Computed values

LiIrGa2 (Fm-3m) by PBEsol → formation enthalpy -0.50 eV/atom
BaAgCuO2 (C2/c) by MACE-MPA-0 (machine-learned potential) → volume per atom 18.3 Å^3/atom
Be9Mg2Ga (P-62m) by LDA → DOS within ~0.4 eV of EF 0.156 states/eV per atom
ordered Zr0.6Ti0.4C (C2/m), (010)-oriented surface, 4.6 Å slab by PBE → workfunction 3.13 eV
Fe2PtPd (I4/mmm), (100)-oriented surface, 7.6 Å slab by EAM (force field) → surface formation energy 2.17 J/m²
RhPt (R-3m) by PBE → DOS within ~0.2 eV of EF 1.680 states/eV per atom, average Fermi velocity 4.351 10⁵ m/s
Nb5CN4 (I4/m), neutral O in an interstitial position, 30 atoms per supercell, pure elements as reference by r2SCAN (remark: doubtful: it includes the strain energy of another functional's geometry) → defect formation energy 1.64 eV
BaAl4 (I4/mmm), (100) surface, 6.9 Å film by PBEsol → calculated E_gap 0.00 eV